DFT results

Compound, Space group, Case, Theory, Remark, Surface formation energy [J/m2]
(100) Hf2PdSi2 surface, "Immm, orthorhombic", film thickness 5.7 Å, SevenNet-l3i5 (machine-learned potential), -, 1.92
(10-10) AgCuAl3 surface, "P-3m1, trigonal", film thickness 11.0 Å, r²SCAN+SOC, doubtful: it includes the strain energy of another functional's geometry, 1.27
(001) AuAsTe surface, "C2/m, monoclinic", film thickness 19.7 Å, DFT-PBEsol, -, 0.29
(101) IrCoGe4 surface, "P4/mmm, tetragonal", film thickness 6.6 Å, DFT-PBEsol, -, 0.92
Nb2CuZn3, P63/mmc, "(10-10) surface, 13.0 Å film", vdW-DF-cx, doubtful: it includes the strain energy of another functional's geometry, 2.39
(0001) Ba3MnN3 surface, "P6_3/m, hexagonal", film thickness 10.9 Å, r²SCAN+rVV10, doubtful: it includes the strain energy of another functional's geometry, 0.61
Ta2Nb5, R-3m, "(10-11) surface, 7.9 Å film", r²SCAN+SOC, -, 2.62
(100) NiFe surface, "P4/nmm, tetragonal", film thickness 7.3 Å, vdW-DF-cx, doubtful: it includes the strain energy of another functional's geometry, 3.21
(11-20) SrCaAg2As2 surface, "P-3m1, trigonal", film thickness 8.9 Å, PET-OMAD-S (machine-learned potential), -, 0.75
(010) Ti2TaAl3 surface, "Cmmm, orthorhombic", film thickness 17.8 Å, MS-B86bl, doubtful: it includes the strain energy of another functional's geometry, 1.65
Ti8AlSb2, C2/m, "(110) surface, 11.8 Å film", DFT-r2SCAN, doubtful: it includes the strain energy of another functional's geometry, 1.87
YRhSb, F-43m, "(110) surface, 6.9 Å film", PET-OMat-S (machine-learned potential), -, 0.99
(100) Pt4CuSn surface, "C2/m, monoclinic", film thickness 4.4 Å, BEEF-vdW, doubtful: it includes the strain energy of another functional's geometry, 1.17
(110) Mg2ScPd surface, "F-43m, cubic", film thickness 7.1 Å, PET-OMat-S (machine-learned potential), -, 0.86
(10-11) Ir3Rh3Pt surface, "R-3, rhombohedral", film thickness 11.2 Å, BEEF-vdW, doubtful: it includes the strain energy of another functional's geometry, 2.49
(11-20) TaWMo2C4 surface, "P3m1, trigonal", film thickness 4.4 Å, DFT-PBEsol, -, 3.69
(110) Sn2SSe2Te surface, "Imm2, orthorhombic", film thickness 16.3 Å, DFT-r2SCAN, doubtful: it includes the strain energy of another functional's geometry, 0.28
ZnCN2, I-42d, "(110) surface, 6.2 Å film", r²SCAN+D3(BJ), -, 0.48
BaAgGa3, I4mm, "(100) surface, 6.7 Å film", DFT-PBEsol, -, 0.83
TiPd2Sn, I4/mmm, "(100) surface, 4.3 Å film", TM, doubtful: it includes the strain energy of another functional's geometry, 1.75
(010) Y3C surface, "Immm, orthorhombic", film thickness 9.9 Å, DFT-PBEsol, -, 0.90
(0001) CaZrO3 surface, "R-3, rhombohedral", film thickness 10.1 Å, DFT-HSE06, -, 0.89
(110) orthorhombic CV2 surface, -, film thickness 7.1 Å, DFT-PBEsol, -, 3.39
(100) LiZnPO4 surface, "I-4, tetragonal", film thickness 9.5 Å, optB88-vdW, doubtful: it includes the strain energy of another functional's geometry, 0.91